DFT results

Task: estimate the r²SCAN ΔSCF result for an O atom (neighbours Zn at 1.91 Å (which has 4 O), Zn at 1.99 Å (4 O), In at 2.09 Å (5 O), Zn at 2.13 Å (6 O); 3.18 Å from the defect) at an O vacancy holding one H (charge +1; as H on metal; the missing O was bonded to 1 In and 3 Zn; nearest metals Zn at 2.0 Å, In at 2.2 Å, Zn at 2.3 Å, In at 3.0 Å and Zn at 3.1 Å) in amorphous In-Zn oxide (In:Zn = 1:1) (remark: not checked against measurements; a learned potential made the glass; includes a lasting rearrangement of the glass; without the cell's charged background, about 0.2 eV higher per unit of positive charge).
Answer: O 1s core-level binding energy shift relative to the O average in the defect-free film 0.09 eV

Q: What does r²SCAN+rVV10 give for the band of the antisymmetric deformation of CH3 bonded to Pt (6 modes per cell) at the reacting site after the step Pt(MeCp)Me3 → C9H15Pt* + H* (Pt(MeCp)Me3 dissociates at a C-H bond of the ring's methyl) on Ir(111) with 0.25 ML of O in fcc hollows, (2×2) (1.0 nm² cell) (remark: such values missed their lab check in r2SCAN+rVV10; the product may have lower forms)?
A: The intensity-weighted average harmonic wavenumber is 1453 cm⁻¹ and the harmonic wavenumber after deuteration (H → D) is 1056 cm⁻¹.

Task: estimate the HSE06 (partly with r²SCAN force constants) + T-matrix and Boltzmann transport result for interstitial B in zinc-blende AlP in F-43m (charge +1, no free-carrier scattering, 1e20 defects/cm³) (remark: the same calculation in r2SCAN missed its lab check on dopants that give free carriers; the defect's scattering is probably a little low; from a small supercell, whose images affect the defect strongly).
Answer: lattice thermal conductivity at 300 K with defect scattering from force-constant changes only (defect mass neglected) 49.0 W/(m K)

Task: estimate the DFT (PBEsol) result for an ordered alloy with Os substituting for 1 of 16 Mo atoms in Mo in Im-3m (neutral Mo15Os cell of symmetry Pm-3m, in tension along [100], other stresses relaxed) (remark: not checked against measurements; earlier instabilities weren't tested).
Answer: ideal strength in tension (first peak of the true stress vs. strain curve) 26.3 GPa, engineering strain at the peak of the tensile stress–strain curve 11.2 % and Δσ_ideal/σ_ideal(pure host) -12.6 %

Task: estimate the rev-vdW-DF2 + harmonic transition-state theory result for the inward F diffusion step at the CoAl(110) surface terminated by Al and Co (the most weakly bound atom of an adsorbed layer of 10.3 F atoms/nm² (7 per cell), with the others left on the surface, from its most stable site on the surface to that 2.15 to 4.3 Å deep) (remark: not checked against measurements; magnetic, but relaxed without spin; metastable, as a structure with another adatom moved lies lower; the saddle leads to a state with another adatom moved).
Answer: log10 k (k in s⁻¹) at 200 °C -29.2, log10 k (k in s⁻¹) at 300 °C -21.9 and log10 k (k in s⁻¹) at 400 °C -16.8

Q: What does HSE06 hybrid DFT give for Si-site Zn in 3C-SiC (net spin 1 μB at charge -1 and 0 μB at charge -2)?
A: The (-2/-1) defect level above the top of the valence band is 1.33 eV and the (-2/-1) defect level below the bottom of the conduction band is 0.90 eV.

Q: What does DD-r²SCAN give for Ga-site Be neighboring O-site C in monoclinic Ga2O3 (in its lowest form at each charge) (remark: the pair may not be bound; not checked against measurements)?
A: The (-1/+1) defect level above the top of the valence band is 3.86 eV, the shift per unit pressure of the (+1/-1) defect level measured from the valence band edge, ET − EV is -13 meV/GPa and the pressure coefficient of the energy separation from the (+1/-1) level up to the CBM is 58 meV/GPa.

Task: estimate the HSE06 ΔSCF on r²SCAN+rVV10 geometries result for an N atom (in Cl4H3N2Si2; bonded to H, N and Si; accepting an H bond from N) of the adsorbed product of the step N-Si(SiCl3)Cl2* + N2H4 → N-Si(SiCl3)Cl(NHNH2)* + HCl (earlier: Si2Cl6 binds at N-H and loses Cl as HCl; SiCl3 = trichlorosilyl) on (0001) face of beta-Si3N4 bearing 6.0 NH2 and 6.0 NH species per square nanometre (coverage 0.67 per nm²) (remark: its lab check passed, but had no case like this; the product may have lower forms).
Answer: N 1s BE (vs. E_vac of the adsorbate-free surface, one-point calibration to experiment) 403.83 eV and N 1s CLS relative to the substrate component 3.39 eV

Q: What does DD-PBE0 on HSE06 geometries give for N-site As neighboring Ga-site Zn in GaN (charge 0, spin 1/2, about Cs symmetry, nucleus: Zn with 3 N at 1.96 Å and 1 As at 2.37 Å, part of the defect, 2.37 Å from the atom with the most spin) (remark: the isotropic part lacks core polarization)?
A: The isotropic hyperfine coupling constant of ⁶⁷Zn is -30.7 MHz and the Zn-67 anisotropic HFCC A_dip (A∥ = A_iso + 2A_dip) is 12.2 MHz.

Q: What does ωB97X-D3(BJ) give for gaseous LaCl3(NMe3)⁺ (doublet, in loosely held pieces, cation of: trichloro(trimethylamine)lanthanum)?
A: The ZPE correction is 3.367 eV.

Task: estimate the LAK on r²SCAN geometries result for a Ga atom (bonded to 4 O; 3.49 Å from the defect) at an O vacancy (charge 0; the missing O was bonded to 3 Ga; nearest metals Ga at 1.4 Å, Ga at 1.9 Å, Ga at 2.7 Å, Zn at 3.2 Å and Ga at 3.5 Å) in amorphous Ga-Zn oxide (Ga:Zn = 2:1) (remark: such values missed their lab check; a learned potential made the glass).
Answer: quadrupole interaction constant C_Q of the ⁷¹Ga nucleus 29.5 MHz

Q: What does RPBE give for an ordered alloy with Bi substituting for 1 of 16 Cu atoms in Cu in Fm-3m (neutral Cu15Bi cell of symmetry Im-3m, in tension along [110], other stresses relaxed)?
A: The true stress σ at a tensile strain of 1% is 0.82 GPa, the true stress σ at a tensile strain of 2.5% is 1.79 GPa, the true stress σ at a tensile strain of 5% is 2.72 GPa, the true stress σ at a tensile strain of 6.2% is 2.90 GPa, the true stress σ at a tensile strain of 7.5% is 2.93 GPa and the true stress σ at a tensile strain of 8.1% is 2.90 GPa.

Q: What does optB88-vdW//rev-vdW-DF2 give for CHCCCHCHC adsorbed on Rh(211) already carrying 5.6 O adatoms per square nanometre (1.07 nm² cell) (remark: the same calculation in rev-vdW-DF2 missed its lab check on clean surfaces; the layer rearranges into a higher form than its reference, and a lower one may exist; the search may have missed a lower arrangement of the layer)?
A: The E_form using CH4 gas and H2 gas as references is 7.28 eV and the coverage-induced change in adsorption energy from the clean surface (positive if weaker) is 1.21 eV.

Q: What does LAK on r²SCAN geometries give for an In atom (with a share of the trapped electrons; neighbours O at 2.21, 2.24, 2.31 and 2.33 Å; nearest metal In at 3.16 Å; 3.2 Å from the defect) at interstitial H (charge -1; as a hydroxyl; nearest metals Zn at 2.2 Å, Zn at 2.4 Å, Zn at 2.5 Å, Zn at 2.5 Å and Zn at 2.6 Å) in amorphous indium zinc oxide with an atomic In:Zn ratio of 1:2 (remark: such values missed their lab check, which had only other elements; a learned potential made the glass; it may ionize in a larger cell; metals trap two of the electrons, and in HSE06 such forms are almost never as stable as charge +1; includes a lasting rearrangement of the glass)?
A: The nuclear quadrupole interaction constant C_Q(¹¹⁵In) is 155 MHz and the EFG tensor asymmetry is 0.84.

Q: What does r2SCAN meta-GGA give for O on As's site next to interstitial H in zinc-blende AlAs in F-43m (charge 0) (remark: such values missed their lab check; one k-point can split like atoms by about 0.3 eV)?
A: The initial-state contribution to the As 3d XPS binding-energy shift from the pristine crystal, averaged over 2 atoms 3.5 Å from the defect centre is -0.01 eV, the As 3d binding energy shift from the defect-free crystal in the initial-state approximation, for one atom 3.8 Å from the defect centre (lower value of 2 site types at this distance) is -0.10 eV, the initial-state As 3d core-level binding energy shift relative to the pristine crystal, averaged over 2 atoms at 3.8 Å from the defect center (higher value of 2 inequivalent site types at that distance) is 0.12 eV, the initial-state contribution to the As 3d XPS binding-energy shift from the pristine crystal, averaged over 2 atoms 3.9 Å from the defect centre is -0.07 eV, the initial-state As 3d core-level binding energy shift relative to the pristine crystal for an atom 4.0 Å from the defect center is 0.15 eV and the initial-state As 3d core-level binding energy shift relative to the pristine crystal for an atom 4.3 Å from the defect center is 0.08 eV.

Q: What does rev-vdW-DF2 give for a bilayer of GaSe-type Ga2SeTe (Se-Ga-Ga-Te from the bottom) in AbbA BaaB stacking (sites lettered from the bottom, anions in capitals) (remark: not checked against measurements; sensitive to the choice of valence shells)?
A: The interlayer separation measured between the facing planes of atoms is 3.354 Å.